the Co4CuGa9Ge2 (111) surface (P2) (nonmagnetic calculation) was studied in r²SCAN+rVV10, where its specific surface energy equals 1.26 J m⁻².
The (310) surface of Na2Si2Se5 (Cmcm) was studied in r²SCAN+rVV10, where its specific surface energy equals 0.29 J m⁻².
Within r²SCAN+rVV10, the MoB2S4 (10-13) surface (P-6) (remark: perhaps lowered by a distortion) is found to have a specific surface energy of 1.01 J m⁻².
the RuSn4Te2 (0001) surface (P-3m1) was studied in DFT-PBEsol, where its specific surface energy equals 0.10 J m⁻².
the ordered Na0.5Li0.5F (001) surface (P4/mmm) was studied in DFT-r2SCAN (remark: perhaps lowered by a distortion), where its specific surface energy equals 0.37 J m⁻².
Within DFT-r2SCAN, the KSbO3-type Bi3Mn3O11 (110) surface (remark: may be polar) is found to have a specific surface energy of 1.10 J m⁻².
The (21-30) surface of ThNi2Ir3 (P6/mmm) (no spin) was studied in DFT-r2SCAN, where its specific surface energy equals 2.43 J m⁻².
The (20-21) surface of NaBe6Sc4Si12O36 (P6/m) was studied in DFT-r2SCAN, where its specific surface energy equals 1.55 J m⁻².